r2SCAN gives a pair made of a carbon-on-silicon antisite defect and a magnesium atom occupying a silicon lattice site in 4H-silicon carbide [P63mc, No. 186] (4H polytype, charge 0, C1 but nearly Cs symmetry, local vibrational mode: the highest of 4, mainly a stretch of C-C) (remark: the ground state's spin is unsure) a share of the mode's kinetic energy (on the defect's C) of 0.53, a share of the mode's kinetic energy (on a C 1.42 Å from the defect's C) of 0.43 and an angle of the motion from the c axis (for the defect's C) of 9 degrees.